Computed values

Within DFT-r2SCAN, Nb3Rh2Pt3 (Pmmm) is found to have a permittivity at 633 nm (ε1) of -2.5 and a permittivity at 633 nm (ε2) of 42.
NaCu2CmF8 (I422) was studied in DFT-r2SCAN, where its energy of formation equals -2.85 eV per atom.
Within r²SCAN+U, Li7PuO6 (R3) is found to have an energy above hull of 27 meV/atom and a density of 4.60 g/cm³.
KYNb6Br18 (R3) was studied in r²SCAN+rVV10, where its band centre from the valence band top (filled shells, Br 4p) equals -3.62 eV.
Within r²SCAN+rVV10, C28H46Pb (P-1) is found to have a calculated least direct gap of 3.00 eV and a calculated band gap with spin-orbit coupling of 2.57 eV.
Within DFT-r2SCAN, Eu3P3N7 (P2/c) is found to have an energy of formation of -1.15 eV per atom.
RbBaPaSe4 (I4mm) was studied in r²SCAN+rVV10, where its energy of formation equals -1.79 eV per atom.
RhPt2Al3 (P4/mmm) was studied in DFT-r2SCAN, where its energy of formation equals -1.03 eV per atom.
La2CuTiO6 (P21/c) was studied in r²SCAN+U, where its energy above hull equals 17 meV/atom and its density equals 6.52 g/cm³.
Within DFT-r2SCAN, BaAl2Ge2 (I4/mmm) is found to have a calculated band gap of 0.00 eV.
Sr2Mn3Bi2O2 (I4/mmm) was studied in DFT-r2SCAN, where its plasma frequency equals 1.01 eV, its rms Fermi velocity equals 2.00 ×10⁵ m/s, its resistivity times mean free path equals 126 ×10⁻¹⁶ Ω m², its lowest plasma frequency equals 0.18 eV, its highest plasma frequency equals 1.24 eV and its resistivity times mean free path along best axis equals 86.1 ×10⁻¹⁶ Ω m².
Within DFT-r2SCAN, SrIrIn6 (Pmma) is found to have a unscreened plasma energy of free electrons of 3.64 eV, a least unscreened plasma energy over polarisations of 3.11 eV, a lowest plasmon of 12.17 eV, a plasmonic quality −ε1/ε2 at 633 nm of 0.32, a sunlight absorbed by an opaque piece of 36 % and a daylight through a 10 nm film of 19 %.
Within DFT-r2SCAN, Ca2AgAu3Sn4 (P-4m2) is found to have a width of hyperbolic range of 0.00 eV and a mean interband ε2 from 800 to 2500 nm of 27.
C15H10Cl2O2 (P-1) was studied in r²SCAN+rVV10, where its nearest neighbours (H–O) equals 0.99 Å, its nearest neighbours (C–H) equals 1.08 Å, its nearest neighbours (C–O) equals 1.24 Å, its nearest neighbours (C–C) equals 1.36 Å and its nearest neighbours (C–Cl) equals 1.72 Å.
Au3ZnGa (P21/m) was studied in DFT-r2SCAN, where its electrons per atom (filled shells, Ga 4p) equals 2.4 and its band centre from the Fermi level (filled shells, Ga 4p) equals -4.11 eV.
Within DFT-r2SCAN, Sr8MgPt2 (C2/m) is found to have an energy of formation of -0.36 eV per atom.
La4IrSe3 (Cmmm) was studied in r²SCAN+rVV10, where its energy of formation equals -1.88 eV per atom.
Bi3ScS6 (R-3) was studied in r²SCAN+rVV10, where its electron density of states mass equals 0.85 m_e, its effective density of conduction states at 300 K equals 2e+19 per cm³, its distance to the next conduction band equals 0.25 eV, its hole mass equals 1.4 m_e, its hole density of states mass equals 5.1 m_e and its effective density of valence states at 300 K equals 2.9e+20 per cm³.
TlVO2(TeO3) (Pna21) was studied in DFT-r2SCAN, where its mean Bader charge (Tl) equals 0.84 e, its mean Bader charge (V) equals 2.30 e, its mean Bader charge (Te) equals 2.41 e and its mean Bader charge (O) equals -1.11 e.
Within r²SCAN+rVV10, Y3Sb2Se (Immm) is found to have a band centre from the Fermi level (filled shells, Se 4p) of -4.80 eV.
Within DFT-r2SCAN, Ru-99 Moessbauer spectrometry of Ta2Ru3Pt2 (C2/m) is found to have a mean isomer shift against Ru metal of -0.08 mm/s.
Within r²SCAN+U shifted to the HSE06 gap, LiGaCr4O8 (F-43m) is found to have a refractive index at long wavelengths of 2.04, an electronic permittivity of 4.15, a refractive index at 589 nm of 2.08, a Abbe number of 33, an onset of direct absorption at 1 per μm of 4.74 eV and a calculated onset above band gap of 0.33 eV.
Within DFT-r2SCAN, barium monoferrite (BaFe2S4) (I4/m) is found to have an electron density of states mass of 6.9 m_e, an effective density of conduction states at 300 K of 4.5e+20 per cm³, a distance to the next conduction band of its spin of 0.06 eV, a hole mass of 1.8 m_e, a hole density of states mass of 6.8 m_e and an effective density of valence states at 300 K of 4.4e+20 per cm³.
Within DFT-r2SCAN, CaNi (Pnma) is found to have a states at the Fermi level per eV per atom of its element (Ca 3d) of 0.18 and a states at the Fermi level per eV per atom of its element (Ni 3d) of 0.35.